Calculated properties

Compound & Symmetry & Method & Remark & Mixing enthalpy with respect to C2/m ZrWSn2S8 and C2/m ZrWSn2Se8 [meV per atom] \\
\hline
ZrWSn2Se4S4 & P-1 & r²SCAN+D3(BJ)-ATM & doubtful: the cell and its end members may not have kept one structure & -1.163 \\
S5Se3Sn2WZr & P1, #1 & DFT-r2SCAN & doubtful: the cell and its end members may not have kept one structure & -8.824 \\